Computed values

| Compound | System | Functional | Remark | Energy of the activated complex relative to the reactant in the gas phase [eV] |
|---|---|---|---|---|
| the reaction Mo(CH2CHCH2)Cp(CO)2* → Mo(CH2CHCH2)(CO)2* + (Cp)* on Mo(110) precovered with 1.7 (Cp) per nm² | 1.75 nm² cell | optB88-vdW//rev-vdW-DF2 | the same calculation in rev-vdW-DF2 missed its lab check on clean surfaces' barriers; a lower path may have been missed; only an estimate, as no saddle converged; DFT didn't follow the whole path | -2.25 |
| the reaction RuO3* → RuO2* + O* on Ru(0001) precovered with 3.9 C per nm² | 1.02 nm² cell | rev-vdW-DF2 | this method missed its lab check on clean surfaces' barriers; the search may have missed a lower arrangement of the layer; any barrier to entering the layer is left out | -3.80 |